Relaxed structures from a DFT study of these cases:
- N on Si's site with added H near the interface of nitrided SiO2 on 4H-SiC(11-20)
- N on Si's site near the interface of nitrided SiO2 on 4H-SiC(11-20)

They can include metastable forms and reference structures, such as a clean host or a free molecule. Learned potentials proposed many of the starting structures, and made any amorphous part.

A periodic cell (C68H5N13O60Si106, charge +1, net moment 1 μB), relaxed in r2SCAN:
252
Lattice="10.6618 0 0 0 10.0772 0 0.2082 1.0451 27.3764" pbc="T T T"
Si 2.63 0.175 0.602
C 2.72 2.135 0.566
Si 0.945 2.885 0.638
Si 8.012 0.406 0.729
Si 9.945 5.391 0.679
Si 6.193 7.821 0.717
C 6.299 9.693 0.711
Si 6.263 2.858 0.785
Si 4.583 5.291 0.779
Si 0.929 7.847 0.776
N 7.849 2.156 0.916
N 0.87 4.648 0.857
N 6.207 4.61 0.904
N 4.619 7.042 0.915
N 10.004 7.141 0.908
N 1.001 9.61 0.86
C 0.038 2.132 2.139
C 8.93 4.672 2.127
C 3.614 9.663 2.136
Si 0.071 0.244 2.176
Si 5.372 0.268 2.208
Si 3.579 2.749 2.204
Si 8.908 2.782 2.178
C 3.578 4.646 2.224
Si 1.814 5.277 2.204
Si 7.16 5.289 2.201
C 1.869 7.158 2.228
C 7.199 7.176 2.165
Si 3.64 7.757 2.213
Si 8.974 7.804 2.187
C 8.958 9.705 2.164
C 5.344 2.151 2.252
Si 2.716 0.223 3.716
Si 8.065 0.253 3.74
C 2.691 2.122 3.734
Si 0.915 2.756 3.724
Si 9.817 5.287 3.727
Si 6.293 7.802 3.744
C 6.282 9.694 3.743
C 8.06 2.155 3.757
Si 6.268 2.771 3.766
C 0.93 4.649 3.754
C 6.281 4.665 3.767
Si 4.49 5.278 3.763
C 4.512 7.179 3.775
C 9.824 7.188 3.761
Si 0.952 7.798 3.76
C 0.934 9.691 3.751
Si 0.057 0.244 5.289
Si 5.391 0.242 5.284
C 0.047 2.137 5.283
C 5.378 2.137 5.297
Si 3.596 2.754 5.276
Si 8.936 2.766 5.291
C 3.6 4.644 5.296
C 8.935 4.655 5.28
Si 1.823 5.277 5.286
Si 7.16 5.287 5.294
C 1.836 7.174 5.299
C 7.169 7.181 5.299
Si 3.616 7.8 5.295
Si 8.944 7.804 5.294
C 3.61 9.689 5.277
C 8.941 9.692 5.291
C 2.713 2.135 6.828
C 8.045 2.14 6.837
Si 0.938 2.76 6.818
Si 6.267 2.764 6.825
C 0.938 4.649 6.831
C 6.272 4.654 6.836
Si 4.493 5.279 6.826
Si 9.827 5.284 6.817
C 4.498 7.176 6.841
C 9.829 7.178 6.838
Si 0.944 7.8 6.828
Si 6.276 7.801 6.837
C 0.943 9.689 6.842
C 6.275 9.688 6.838
Si 2.719 10.32 6.82
Si 8.052 10.323 6.826
C 5.377 2.134 8.36
C 10.711 2.136 8.368
Si 3.601 2.759 8.364
Si 8.935 2.762 8.366
C 3.603 4.649 8.367
C 8.938 4.65 8.364
Si 1.827 5.28 8.359
Si 7.164 5.285 8.363
C 1.829 7.176 8.368
C 7.17 7.18 8.395
Si 3.608 7.801 8.367
Si 8.943 7.8 8.369
C 3.604 9.689 8.376
C 8.943 9.689 8.378
Si 5.382 10.319 8.367
Si 10.72 10.321 8.379
C 2.708 2.134 9.919
C 8.042 2.138 9.918
Si 0.934 2.757 9.901
Si 6.26 2.769 9.881
C 0.938 4.649 9.905
C 6.272 4.647 9.892
Si 4.497 5.28 9.89
Si 9.824 5.276 9.897
C 4.511 7.176 9.898
C 9.821 7.174 9.921
Si 0.958 7.796 9.907
Si 6.273 7.797 9.935
C 0.942 9.685 9.948
C 6.277 9.689 9.929
Si 2.726 10.316 9.921
Si 8.049 10.323 9.899
C 10.71 2.13 11.45
C 5.364 2.171 11.405
Si 3.587 2.777 11.448
C 8.934 4.64 11.444
C 3.615 4.661 11.432
Si 7.149 5.242 11.43
Si 1.841 5.277 11.427
C 1.887 7.185 11.425
Si 5.393 10.372 11.424
Si 8.933 2.758 11.451
C 7.101 7.154 11.541
Si 3.703 7.796 11.456
Si 8.929 7.786 11.451
C 3.633 9.697 11.48
C 8.916 9.684 11.475
Si 10.713 10.316 11.486
C 6.358 7.347 12.868
N 6.28 10.02 12.92
Si 7.983 10.371 12.923
C 2.677 2.148 13.049
C 8.036 2.152 13.032
Si 0.909 2.735 13.004
Si 6.242 2.755 12.961
C 0.943 4.638 12.984
C 6.261 4.602 12.99
Si 4.502 5.265 12.981
Si 9.85 5.27 12.954
C 4.808 7.152 12.977
C 9.912 7.175 12.964
Si 1.048 7.79 12.977
Si 2.73 10.343 13.018
C 0.952 9.675 13.1
N 7.202 7.063 14.051
N 2.161 7.118 14.173
N 10.588 2.007 14.328
N 5.233 2.178 14.281
N 3.504 4.634 14.315
Si 8.819 7.71 14.332
Si 5.389 10.514 14.337
Si 7.197 5.313 14.427
Si 1.911 5.404 14.406
Si 3.769 7.808 14.422
N 8.911 9.581 14.372
C 3.739 9.679 14.447
Si 9 2.771 14.525
Si 3.647 2.89 14.484
C 8.985 4.654 14.534
Si 10.668 10.359 14.568
H 8.387 9.846 15.217
H 3.271 9.987 15.393
O 6.423 10.102 15.518
O 0.883 5.293 15.697
O 9.418 7.092 15.722
H 8.425 2.233 15.782
O 6.458 4.936 15.807
Si 9.924 5.511 15.909
O 4.28 7.311 15.875
O 3.13 2.533 16.002
O 0.377 9.884 16.088
O 4.151 4.692 17.127
Si 6.398 10.039 17.128
Si 5.736 5.054 17.235
Si 3.323 3.335 17.422
O 9.519 5.054 17.398
Si 4.665 7.597 17.414
O 7.803 9.392 17.542
O 5.154 9.132 17.574
O 6.377 1.445 17.696
Si 0.53 9.982 17.735
O 5.857 6.567 17.78
O 0.385 1.458 18.104
O 1.882 3.594 18.074
O 6.405 3.999 18.247
O 1.963 9.451 18.248
O 3.421 7.351 18.408
O 4.205 2.511 18.51
O 10.078 9.142 18.566
Si 5.816 2.566 18.701
Si 0.931 2.673 19.014
Si 9.852 5.026 18.986
Si 8.521 9.286 18.998
O 0.414 6.048 19.293
Si 2.752 8.508 19.321
O 10.296 3.538 19.43
O 7.865 8.017 19.743
O 8.594 5.496 19.895
O 8.256 10.589 19.925
O 3.966 9.287 20.04
O 6.299 2.302 20.195
O 1.794 2.159 20.269
O 1.778 7.909 20.464
Si 0.642 6.798 20.721
Si 8.41 6.876 20.751
Si 7.203 1.198 20.963
O 9.88 7.428 21.191
Si 4.56 9.77 21.466
O 6.147 10.137 21.45
Si 2.344 1.831 21.744
O 3.739 1.034 21.796
O 1.014 5.724 21.876
O 7.448 6.648 22.016
O 8.051 1.969 22.105
O 1.175 0.966 22.468
O 4.295 8.587 22.532
O 2.653 3.16 22.618
O 9.686 4.113 22.635
O 7.007 4.232 22.915
Si 8.324 3.284 23.03
Si 0.178 5.162 23.153
Si 6.834 5.806 23.281
O 5.297 6.311 23.546
Si 4.932 7.886 23.841
O 10.171 6.372 23.961
O 6.384 8.538 24.06
Si 1.014 10.848 24.068
Si 2.317 3.397 24.186
O 1.216 4.561 24.225
O 10.124 10.729 24.429
O 1.901 9.595 24.529
O 8.572 2.793 24.56
O 7.687 5.99 24.655
O 1.636 2.071 24.811
O 8.88 8.266 25.046
O 7.551 10.53 25.018
O 3.601 3.745 25.087
Si 9.094 6.667 25.109
O 3.998 8.225 25.133
Si 8.886 1.34 25.192
Si 7.424 8.94 25.201
Si 2.843 9.176 25.772
Si 4.041 3.996 26.618
O 9.535 6.131 26.575
O 6.905 8.403 26.629
O 3.388 10.494 26.619
O 9.165 1.326 26.779
O 5.593 3.477 26.834
H 0.406 3.619 26.782
O 4.109 5.625 26.847
O 1.883 8.372 26.801
H 5.965 11.086 27.198

A periodic cell (C68H5N13O60Si106, charge +2), relaxed in HSE06:
252
Lattice="10.6618 0 0 0 10.0772 0 0.2082 1.0451 27.3764" pbc="T T T"
Si 2.633 0.172 0.615
C 2.724 2.132 0.585
Si 8.014 0.407 0.74
Si 0.952 2.884 0.654
Si 9.951 5.391 0.689
Si 6.2 7.818 0.73
C 6.304 9.691 0.727
Si 6.264 2.855 0.803
Si 4.591 5.285 0.798
Si 0.937 7.846 0.789
N 7.847 2.152 0.94
N 0.872 4.644 0.876
N 6.21 4.604 0.926
N 4.632 7.035 0.937
N 10.016 7.136 0.929
N 1.007 9.606 0.881
C 8.935 4.67 2.14
C 3.62 9.659 2.148
Si 0.076 0.241 2.186
Si 5.376 0.265 2.218
C 0.041 2.13 2.153
Si 3.581 2.745 2.213
Si 8.912 2.779 2.189
C 3.581 4.642 2.24
Si 1.818 5.275 2.214
Si 7.166 5.286 2.213
C 1.878 7.155 2.24
C 7.208 7.173 2.178
Si 3.649 7.753 2.222
Si 8.982 7.8 2.196
C 8.964 9.702 2.175
C 5.345 2.146 2.269
Si 2.72 0.219 3.718
Si 8.071 0.25 3.741
C 2.693 2.118 3.744
Si 0.919 2.753 3.728
Si 9.823 5.285 3.729
Si 6.3 7.799 3.747
C 8.064 2.152 3.769
Si 6.273 2.768 3.772
C 0.934 4.646 3.764
C 6.285 4.662 3.779
Si 4.496 5.276 3.768
C 4.521 7.175 3.785
C 9.833 7.185 3.771
Si 0.959 7.795 3.762
C 0.94 9.688 3.761
C 6.289 9.691 3.753
Si 0.061 0.242 5.289
Si 5.395 0.24 5.282
C 0.05 2.134 5.291
C 5.382 2.135 5.305
Si 3.601 2.751 5.276
Si 8.941 2.764 5.292
C 3.605 4.641 5.303
C 8.94 4.653 5.286
Si 1.829 5.275 5.286
Si 7.168 5.285 5.295
C 1.844 7.171 5.304
C 7.178 7.179 5.306
Si 3.622 7.798 5.293
Si 8.95 7.803 5.293
C 3.617 9.687 5.282
C 8.947 9.69 5.296
C 2.717 2.133 6.832
C 8.049 2.138 6.841
Si 0.943 2.758 6.814
Si 6.273 2.763 6.821
C 0.943 4.646 6.833
C 6.277 4.654 6.842
Si 4.499 5.278 6.821
Si 9.835 5.282 6.811
C 4.507 7.174 6.84
C 9.837 7.176 6.84
Si 0.95 7.799 6.82
Si 6.281 7.801 6.83
C 0.95 9.687 6.844
C 6.281 9.688 6.84
Si 2.723 10.32 6.814
Si 8.057 10.323 6.819
Si 3.609 7.802 8.348
C 5.382 2.138 8.363
C 10.716 2.135 8.368
Si 3.605 2.757 8.358
Si 8.942 2.759 8.358
C 3.607 4.646 8.366
C 8.943 4.648 8.364
Si 1.832 5.279 8.351
Si 7.174 5.286 8.353
C 1.835 7.174 8.363
C 7.18 7.179 8.397
Si 8.952 7.802 8.357
C 3.611 9.69 8.374
C 8.951 9.688 8.375
Si 0.065 10.321 8.37
Si 5.387 10.322 8.356
C 2.713 2.134 9.921
C 8.046 2.136 9.915
Si 0.938 2.755 9.891
Si 6.267 2.764 9.874
C 0.943 4.646 9.902
C 6.278 4.659 9.897
Si 4.499 5.279 9.875
Si 9.833 5.275 9.882
C 4.516 7.172 9.881
C 9.829 7.171 9.913
Si 0.969 7.797 9.891
Si 6.262 7.805 9.901
C 0.95 9.684 9.944
C 6.285 9.688 9.922
Si 2.732 10.314 9.91
Si 8.058 10.322 9.885
C 10.71 2.131 11.443
C 5.37 2.161 11.4
Si 3.591 2.769 11.445
Si 8.934 2.752 11.441
C 3.624 4.666 11.427
C 8.934 4.652 11.441
Si 7.149 5.208 11.433
Si 1.844 5.273 11.415
C 1.9 7.181 11.41
Si 3.709 7.791 11.422
Si 8.968 7.786 11.438
Si 5.4 10.363 11.413
C 7.094 7.205 11.549
C 3.642 9.687 11.474
C 8.925 9.676 11.464
Si 10.724 10.314 11.477
C 6.384 7.27 12.834
Si 9.863 5.265 12.946
C 9.939 7.168 12.945
N 6.293 9.964 12.909
Si 7.994 10.36 12.909
C 2.684 2.141 13.044
C 8.037 2.14 13.022
Si 0.913 2.725 12.994
Si 6.245 2.731 12.95
C 0.95 4.629 12.974
C 6.266 4.583 12.99
Si 4.509 5.235 12.971
C 4.864 7.15 12.95
Si 1.077 7.793 12.958
Si 2.74 10.335 13.008
C 0.96 9.673 13.094
N 7.189 7.061 13.982
N 2.203 7.106 14.134
N 10.584 2.002 14.312
N 5.24 2.156 14.261
N 3.515 4.631 14.296
Si 8.848 7.713 14.291
Si 5.403 10.494 14.33
Si 7.193 5.284 14.434
Si 1.918 5.402 14.386
Si 3.795 7.794 14.423
N 8.909 9.564 14.355
C 3.754 9.659 14.426
Si 9.002 2.765 14.514
Si 3.656 2.879 14.478
C 8.983 4.663 14.521
Si 10.678 10.357 14.57
H 8.379 9.819 15.199
H 3.292 9.954 15.378
O 6.436 10.089 15.508
O 0.876 5.331 15.663
O 9.378 7.093 15.691
H 8.425 2.243 15.773
O 6.454 4.974 15.81
Si 9.923 5.525 15.903
O 4.305 7.302 15.864
O 3.147 2.541 15.991
O 0.379 9.89 16.084
O 4.153 4.693 17.111
Si 6.393 10.042 17.127
Si 5.728 5.064 17.247
Si 3.328 3.337 17.422
O 9.53 5.085 17.388
Si 4.658 7.603 17.417
O 5.138 9.14 17.544
O 7.784 9.393 17.557
O 6.364 1.457 17.663
Si 0.53 9.985 17.744
O 5.847 6.574 17.787
O 0.407 1.461 18.098
O 1.886 3.589 18.061
O 6.41 3.999 18.228
O 1.953 9.438 18.254
O 3.405 7.353 18.383
O 4.214 2.519 18.501
O 10.063 9.157 18.55
Si 5.822 2.568 18.691
Si 0.932 2.681 19.014
Si 9.853 5.036 18.984
Si 8.514 9.294 19.01
O 0.42 6.039 19.302
Si 2.747 8.495 19.327
O 10.284 3.538 19.39
O 7.869 8.021 19.748
O 8.592 5.508 19.878
O 8.254 10.594 19.93
O 3.975 9.252 20.037
O 6.311 2.306 20.175
O 1.778 2.192 20.283
O 1.78 7.892 20.464
Si 0.641 6.786 20.732
Si 8.41 6.876 20.753
Si 7.201 1.208 20.967
O 9.881 7.421 21.187
O 6.138 10.151 21.438
Si 4.558 9.767 21.46
Si 2.342 1.839 21.75
O 3.724 1.027 21.753
O 1.006 5.717 21.886
O 7.45 6.641 22.012
O 8.04 1.985 22.104
O 1.179 0.975 22.477
O 4.302 8.601 22.539
O 2.682 3.152 22.631
O 9.678 4.118 22.655
O 7.002 4.24 22.926
Si 8.315 3.29 23.041
Si 0.176 5.158 23.169
Si 6.836 5.815 23.287
O 5.302 6.326 23.548
Si 4.933 7.897 23.849
O 10.185 6.368 23.984
O 6.383 8.543 24.078
Si 1.015 10.857 24.077
Si 2.332 3.396 24.194
O 1.225 4.552 24.222
O 10.127 10.745 24.441
O 1.891 9.601 24.544
O 8.556 2.787 24.564
O 7.695 5.998 24.654
O 1.648 2.073 24.815
O 7.556 10.525 25.038
O 3.603 3.748 25.108
Si 9.098 6.668 25.121
O 3.992 8.237 25.133
O 8.882 8.265 25.061
Si 8.883 1.343 25.201
Si 7.427 8.938 25.215
Si 2.838 9.182 25.779
Si 4.046 3.996 26.636
O 9.536 6.137 26.59
O 6.912 8.406 26.646
O 3.384 10.493 26.635
O 9.16 1.34 26.789
H 0.415 3.618 26.799
O 1.887 8.377 26.814
O 5.594 3.475 26.858
O 4.115 5.62 26.872
H 5.971 11.082 27.214

A periodic cell (C68H5N13O60Si106, charge +1, net moment 1 μB), relaxed in HSE06:
252
Lattice="10.6618 0 0 0 10.0772 0 0.2082 1.0451 27.3764" pbc="T T T"
Si 2.634 0.169 0.621
C 2.724 2.13 0.587
Si 8.014 0.405 0.745
Si 0.951 2.881 0.659
Si 9.952 5.388 0.694
Si 6.2 7.815 0.736
C 6.304 9.689 0.729
Si 6.263 2.852 0.807
Si 4.591 5.282 0.802
Si 0.939 7.843 0.793
N 7.847 2.15 0.939
N 0.873 4.642 0.875
N 6.211 4.602 0.925
N 4.632 7.033 0.936
N 10.016 7.134 0.927
N 1.008 9.604 0.88
C 8.935 4.667 2.139
C 3.621 9.656 2.149
Si 0.077 0.238 2.191
Si 5.377 0.261 2.223
C 0.041 2.126 2.153
Si 3.582 2.742 2.219
Si 8.911 2.776 2.194
C 3.581 4.639 2.241
Si 1.818 5.271 2.219
Si 7.166 5.282 2.217
C 1.879 7.152 2.24
C 7.209 7.169 2.178
Si 3.65 7.75 2.227
Si 8.984 7.797 2.201
C 8.965 9.699 2.175
C 5.345 2.143 2.269
Si 2.721 0.216 3.725
Si 8.071 0.247 3.748
C 2.693 2.114 3.744
Si 0.918 2.75 3.734
Si 9.823 5.282 3.735
C 8.064 2.149 3.768
Si 6.273 2.765 3.777
C 0.935 4.643 3.764
C 6.286 4.659 3.778
Si 4.496 5.272 3.774
C 4.521 7.172 3.786
C 9.833 7.182 3.771
Si 0.96 7.792 3.768
Si 6.301 7.795 3.753
C 0.94 9.684 3.762
C 6.289 9.688 3.753
Si 0.061 0.238 5.295
Si 5.396 0.236 5.29
C 0.05 2.131 5.29
C 5.382 2.131 5.303
Si 3.601 2.748 5.282
Si 8.941 2.76 5.297
C 3.605 4.638 5.303
C 8.941 4.649 5.285
Si 1.829 5.271 5.292
Si 7.167 5.282 5.3
C 1.845 7.168 5.304
C 7.178 7.175 5.305
Si 3.623 7.794 5.302
Si 8.951 7.798 5.3
C 3.617 9.683 5.283
C 8.947 9.687 5.296
C 2.716 2.129 6.83
C 8.048 2.134 6.839
Si 0.942 2.755 6.819
Si 6.272 2.758 6.827
C 0.944 4.643 6.832
C 6.277 4.649 6.838
Si 4.499 5.274 6.828
Si 9.834 5.278 6.818
C 4.507 7.17 6.843
C 9.838 7.172 6.839
Si 0.952 7.795 6.828
Si 6.282 7.795 6.839
C 0.949 9.683 6.844
C 6.281 9.682 6.84
Si 2.724 10.315 6.822
Si 8.057 10.318 6.827
C 5.381 2.129 8.358
C 10.715 2.131 8.365
Si 3.606 2.754 8.362
Si 8.94 2.757 8.364
C 3.608 4.643 8.364
C 8.943 4.645 8.361
Si 1.834 5.276 8.356
Si 7.171 5.281 8.36
C 1.837 7.171 8.365
C 7.178 7.175 8.393
Si 3.614 7.796 8.365
Si 8.951 7.795 8.365
C 3.61 9.684 8.373
C 8.95 9.684 8.375
Si 0.063 10.317 8.377
Si 5.388 10.315 8.366
C 2.711 2.129 9.914
C 8.045 2.133 9.911
Si 0.938 2.753 9.894
Si 6.264 2.765 9.873
C 0.944 4.645 9.897
C 6.277 4.643 9.886
Si 4.504 5.276 9.884
Si 9.831 5.272 9.889
C 4.519 7.171 9.892
C 9.829 7.169 9.913
Si 0.965 7.792 9.899
Si 6.28 7.792 9.928
C 0.948 9.68 9.943
C 6.283 9.685 9.924
Si 2.732 10.312 9.915
Si 8.055 10.319 9.893
C 10.713 2.126 11.438
C 5.366 2.168 11.393
Si 3.59 2.773 11.44
Si 8.937 2.755 11.44
C 8.939 4.636 11.433
C 3.62 4.657 11.421
Si 7.155 5.238 11.421
Si 1.847 5.273 11.415
C 1.896 7.181 11.411
Si 3.711 7.79 11.448
Si 8.934 7.781 11.437
Si 5.399 10.37 11.416
C 7.106 7.15 11.531
C 3.64 9.692 11.471
C 8.922 9.68 11.464
Si 10.718 10.312 11.479
Si 6.245 2.751 12.945
Si 9.856 5.269 12.939
C 9.923 7.173 12.944
C 6.367 7.335 12.852
N 6.288 10.025 12.909
Si 7.991 10.371 12.909
C 2.68 2.145 13.036
C 8.04 2.152 13.017
Si 0.912 2.73 12.989
C 0.946 4.633 12.967
C 6.266 4.598 12.977
Si 4.507 5.262 12.966
C 4.824 7.148 12.962
Si 1.057 7.788 12.958
Si 2.736 10.34 13.004
C 0.956 9.672 13.089
N 7.211 7.058 14.02
N 2.174 7.114 14.145
N 10.589 2.003 14.307
N 5.234 2.178 14.261
N 3.506 4.632 14.293
Si 8.824 7.707 14.305
Si 5.394 10.517 14.322
Si 7.206 5.313 14.408
Si 1.916 5.405 14.381
Si 3.777 7.806 14.402
N 8.914 9.578 14.354
C 3.746 9.677 14.428
Si 9.007 2.772 14.505
Si 3.651 2.891 14.467
C 8.993 4.656 14.518
Si 10.667 10.358 14.557
H 8.382 9.839 15.193
H 3.28 9.983 15.374
O 6.424 10.111 15.509
O 0.887 5.306 15.669
O 9.418 7.094 15.694
H 8.436 2.238 15.764
O 6.467 4.952 15.79
Si 9.933 5.52 15.887
O 4.272 7.317 15.861
O 3.142 2.541 15.987
O 0.376 9.9 16.081
O 4.159 4.696 17.105
Si 6.388 10.044 17.119
Si 5.739 5.063 17.214
Si 3.332 3.342 17.406
O 9.54 5.081 17.382
Si 4.658 7.601 17.398
O 5.141 9.137 17.552
O 7.781 9.393 17.553
O 6.37 1.45 17.684
Si 0.531 9.987 17.73
O 5.851 6.574 17.761
O 0.416 1.46 18.107
O 1.896 3.596 18.066
O 6.409 4.007 18.221
O 1.949 9.431 18.25
O 3.422 7.352 18.397
O 4.214 2.525 18.494
O 10.063 9.167 18.552
Si 5.821 2.579 18.683
Si 0.941 2.686 19.009
Si 9.861 5.037 18.969
Si 8.513 9.301 18.999
O 0.427 6.042 19.301
Si 2.75 8.497 19.319
O 10.296 3.544 19.396
O 7.876 8.031 19.752
O 8.604 5.512 19.874
O 8.25 10.6 19.926
O 3.964 9.274 20.039
O 6.307 2.322 20.176
O 1.783 2.198 20.287
O 1.788 7.893 20.466
Si 0.648 6.789 20.727
Si 8.419 6.88 20.744
Si 7.197 1.219 20.955
O 9.889 7.422 21.189
O 6.136 10.164 21.436
Si 4.556 9.777 21.456
O 3.725 1.035 21.773
Si 2.342 1.846 21.751
O 1.011 5.722 21.888
O 7.459 6.643 22.008
O 8.04 1.99 22.098
O 1.178 0.982 22.48
O 4.307 8.606 22.535
O 2.678 3.159 22.636
O 9.68 4.122 22.658
O 7.004 4.245 22.926
Si 8.316 3.292 23.037
Si 0.179 5.164 23.167
Si 6.842 5.821 23.28
O 5.307 6.331 23.542
Si 4.934 7.902 23.845
O 10.187 6.374 23.985
O 6.385 8.545 24.078
Si 1.015 10.861 24.078
Si 2.329 3.4 24.198
O 1.223 4.557 24.225
O 10.127 10.747 24.442
O 1.891 9.605 24.545
O 8.555 2.788 24.56
O 7.698 6.003 24.651
O 1.645 2.077 24.818
O 7.555 10.526 25.036
O 3.601 3.75 25.112
Si 9.101 6.671 25.123
O 3.991 8.239 25.128
O 8.882 8.268 25.063
Si 8.881 1.345 25.202
Si 7.427 8.939 25.218
Si 2.839 9.183 25.781
Si 4.045 3.994 26.642
O 9.538 6.138 26.589
O 6.909 8.407 26.646
O 3.385 10.494 26.634
O 9.157 1.34 26.789
H 0.418 3.617 26.801
O 1.887 8.377 26.813
O 5.594 3.473 26.858
O 4.116 5.619 26.873
H 5.971 11.08 27.217
